First-principles data

r2SCAN on r2SCAN+rVV10 geometries predicts that the reaction As-Se + HCl → As-Cl + H-Se of one molecule with one As-Se bond in amorphous As₂Se₃ network (scission of a representative 2.42 Å bond, with 3 Se around the attacked arsenic and 2 As subtending 100° at the leaving selenium) (remark: the same calculation in r2SCAN+rVV10 missed its lab check on reaction energies; a learned potential made the glass) has an energy change on reaction, starting from the free gas and the gas-free glass (negative when favoured) of 0.59 eV.
rev-vdW-DF2 gives the transfer of one hydrogen atom from HCOOH* to the surface, leaving HCOO*, on Ir(211) initially covered with 1.6 Cp rings/nm² (surface cell area 1.82 nm²) (remark: not checked against measurements) a reaction energy at infinite separation of the adsorbed species of -1.21 eV.
optB88-vdW//rev-vdW-DF2 gives cyclo[CCCHCH(O)CH](ads) → CHCCCHCHO(ads) on Rh(100) (remark: not checked against measurements) a reaction energy at infinite separation of the adsorbed species of -0.62 eV.
RPBE//rev-vdW-DF2 gives SiH₄* → SiH₃* + H* on Ru/Si-terminated CsCl-type RuSi(110) with 8.2 Cl/nm² preadsorbed (surface cell area 0.97 nm²) (remark: not checked against measurements; the surface itself rearranges; the layer rearranges into a lower form than its reference; the layer has a lower arrangement that the search missed; the search may have missed a lower arrangement of the layer) a reaction energy at infinite separation of the adsorbed species of 0.14 eV.
rev-vdW-DF2 gives the elementary step *CH₄ → *CH₃ + *H over Sc/Si-terminated ScSi(010) (lattice parameters ordered c < a < b) (remark: not checked against measurements) a reaction energy at infinite separation of the adsorbed species of 0.01 eV.
rev-vdW-DF2 predicts that the splitting of surface-bound SiH₃N(C(CH₃)(NCH₃))(CH₃) into surface-bound SiH₂N(C(CH₃)(NCH₃))(CH₃) and one hydrogen adatom on the CoSi₂(110) face terminated by both cobalt and silicon (remark: not checked against measurements) has a reaction energy at infinite separation of the adsorbed species of -1.42 eV.
RPBE//rev-vdW-DF2 gives the H-transfer step AlH(N(CH₃)₃)* → Al(N(CH₃)₃)* + H* on the Al-terminated NiAl(100) surface (remark: this method puts whole depositions too far uphill) a reaction energy at infinite separation of the adsorbed species of -0.45 eV.
rev-vdW-DF2 predicts that MoO₂NBr(ad) → MoO₂Br(ad) + N(ad) on β-Mo₂N(001) (Mo/N-terminated) (remark: this method puts whole depositions too far uphill) has a reaction energy at infinite separation of the adsorbed species of -0.29 eV.